Computed values

Q: What does LAK on r²SCAN geometries give for an O atom (bonded to 2 In and 1 Ga at 1.97 to 2.21 Å) in amorphous indium gallium zinc oxide with an atomic ratio of In:Ga:Zn = 2:2:1 (sample 5, generated by quenching, no defect introduced) (remark: such values missed their lab check; a learned potential made the glass)?
A: The electric quadrupole coupling constant C_Q of the O-17 nucleus is 1.36 MHz.

Q: What does DD-PBE0 on HSE06 geometries give for a vacancy of O in Si2N2O (space group Cmc21) (charge +1, spin 1/2, about Cs symmetry, nucleus: N with 3 Si at 1.69 to 1.75 Å, 1.69 Å from the atom with the most spin, mean of 2 alike, the lower in isotropic coupling's size of 2 such) (remark: this charge is never the stable one)?
A: The a_iso(¹⁴N) is 13.1 MHz, the ¹⁴N anisotropic hyperfine constant b (A∥ = a + 2b) is 2.82 MHz, the ¹⁴N nuclear quadrupole coupling constant is -2.04 MHz and the Voronoi spin population of the atom is 0.053 electrons.

Q: What does transition-state theory on ωB97M(2)//PBE0-D3(BJ) give for the gas-phase reaction InH2(OEt) → InH2(OH) + C2H4 (remark: not checked against measurements)?
A: The log10[k∞(200 °C)/s⁻¹] is -15.0, the log10[k∞(300 °C)/s⁻¹] is -10.0 and the log10[k∞(400 °C)/s⁻¹] is -6.5.

Q: What does ωB97X-D3(BJ) give for the gas-phase oxidative addition Ir(acac)(CO)2 + N2H4 → Ir(acac)(NH2)2(CO)2 (acac: acetylacetonate)?
A: The nitrogen–nitrogen distance for the ruptured bond in the reaction product is 2.92 angstrom, the product Mayer bond order (MBO) for the broken N–N bond is 0.00, the Ir-N distance (shorter new bond in the product) is 2.02 Å, the Ir-N Mayer bond order (shorter new bond in the product) is 0.88, the Ir-N distance (longer new bond in the product) is 2.04 Å and the Ir-N Mayer bond order (longer new bond in the product) is 0.98.

Q: What does HSE06 ΔSCF give for a Si atom (bonded to 1 H at 1.47 Å and 3 N at 1.69 to 1.74 Å; 5.1 Å into the amorphous Si3N4 from the interface at the N face (000-1) of GaN) in a stack of polar-oriented GaN with Si₃N₄ overlayers (remark: atoms' shifts narrowly missed their lab check; one small model of the interface; the frozen core made Si's shifts 12% too large in test molecules)?
A: The Si 2p binding energy shift relative to the average inside the amorphous Si₃N₄ is -0.70 eV.

Task: estimate the r2SCAN result for the tetragonal polymorph of ZrO₂ (P42/nmc) with cerium replacing 9.38% of the host cations (unstressed, disorder represented by a single Zr₂₉Ce₃O₆₄ quasirandom cell).
Answer: pseudocubic short-axis length 5.125 angstrom, pseudocubic lattice parameter bpc, with apc ≤ bpc ≤ cpc 5.129 angstrom and longest pseudocubic lattice parameter 5.248 angstrom

Q: What does r²SCAN+rVV10 give for the reaction CH3* + H* → CH4(g) (recombinative desorption) at two top atoms that surface each other across a trough (Si-CH3 and Si-H) on otherwise H-passivated Si(110) surface (A = 1.25 nm² per surface cell) (remark: not checked against measurements)?
A: The reaction energy with products at infinite separation is 1.96 eV, the ΔE_rxn (adsorbed products, before desorption) is 1.86 eV and the E_des of the gaseous product is 0.10 eV.

Q: What does ωB97M-V//PBE0-D3(BJ) give for the gas-phase reaction La(iPr-amd)3 → La(iPr-amd)2 + iPr-amd (iPr-amd: N,N'-diisopropylacetamidinato) (remark: not checked against measurements; the functionals disagree widely)?
A: The bond strength as the dissociation enthalpy at T = 298 K is 490.9 kJ/mol, the Gibbs energy change on reaction at 298 K and 1 bar is 422 kJ/mol, the Gibbs energy change on reaction at 500 K and 1 bar is 373 kJ/mol and the Gibbs energy change on reaction at 700 K and 1 bar is 323 kJ/mol.

Q: What does PBEsol on HSE06 geometries give for a v_Al-v_N pair in AlN (charge +1, spin 1/2, about C1 symmetry, nucleus: N with 3 Al at 1.79 to 1.82 Å, 3.4 Å from the atom with the most spin)?
A: The a_iso(¹⁴N) is 4.86 MHz, the ¹⁴N anisotropic hyperfine constant b (A∥ = a + 2b) is 5.29 MHz and the Voronoi spin population of the atom is 0.115 electrons.

Task: estimate the r²SCAN-D4//ωB97X-D3(BJ) result for gaseous ZrF4(NCMe) (name: (acetonitrile)tetrafluorozirconium) (remark: not checked against measurements).
Answer: vertical IP 11.99 eV, adiabatic IP (cation undergoes rearrangement) 10.68 eV, adiabatic EA 0.86 eV and anion VDE 2.51 eV

Task: estimate the LAK result for LaMo6S8 (space group R-3) (r2SCAN structure).
Answer: areal ballistic conductance for transport normal to the (0001) plane 0.225 ×10¹⁵ S/m², areal ballistic conductance for transport normal to the (101̄0) plane 0.105 ×10¹⁵ S/m², areal ballistic conductance for transport normal to the (112̄0) plane 0.104 ×10¹⁵ S/m² and areal ballistic conductance for transport normal to the (101̄1) plane 0.153 ×10¹⁵ S/m²

Task: estimate the RPBE result for pseudomorphic Ni on clean TiC(100) (remark: the same calculation in r2SCAN+rVV10 missed its lab check on wetting).
Answer: differential formation energy per atom of monolayer 1, unstrained bulk metal reference (wetting if negative) 0.69 eV, formation energy per atom of monolayer 2 relative to the unstrained bulk metal -0.01 eV, formation energy per atom of monolayer 3 relative to the unstrained bulk metal -0.03 eV, areal energy cost of depositing the first monolayer from the bulk metal (negative if favorable) 1.19 J m⁻² and mean adatom binding energy in the first ML, gas-phase atom reference (positive = bound) 3.44 eV

Q: What does vdW-DF2 give for EtSH adsorbed on Mo(110), with half a layer of O in threefold hollows (2×1) (molecularly adsorbed at 0.89 per nm²) (remark: not checked against measurements; at best metastable, as a reacted form is lower in r2SCAN+rVV10)?
A: The adsorption energy, negative when adsorption is favourable is -0.79 eV.

Task: estimate the LAK with a full core hole on r²SCAN geometries result for an O atom (neighbours Ga at 1.87 Å (which has 4 O), Zn at 2.01 Å (4 O), In at 2.14 Å (5 O), In at 2.43 Å (5 O)) in low-density non-crystalline InGaZnO₄ (mass density 5.53 g/cm³) (sample 4, generated by quenching, no defect introduced, smeared by 1 eV, energy axis anchored to the peak position measured for ZnO) (remark: such values missed their lab check; a learned potential made the glass).
Answer: O K-edge absorption onset at a cross section of 0.25 Mb 532.23 eV, E_centroid (O K-edge XAS, 528–548 eV) 538.25 eV, O K-edge XAS peak position (1st of 3 peaks) 534.1 eV, O K-edge photoabsorption peak location (no. 2 of 3) 535.4 eV and O K-edge XANES peak position (peak 3 of 3) 539.7 eV

Q: What does optB88-vdW//rev-vdW-DF2 give for the reaction CH2CC* → CHCC* + H* on Al-terminated θ-CuAl2(001) (remark: not checked against measurements; the surface itself rearranges)?
A: The reaction energy E_rxn, non-interacting separate adsorbates is 0.54 eV.

Task: estimate the scalar-relativistic Hartree-Fock result for an isolated pair of neutral Sr and Xe atoms (lowest electronic state found, spin-unrestricted) (remark: unlike r2SCAN's).
Answer: 2M_S at R = 0.6 Å 2, 2M_S at R = 1.1 Å 2, 2M_S at R = 1.2 Å 4 and 2M_S at R = 1.3 Å 4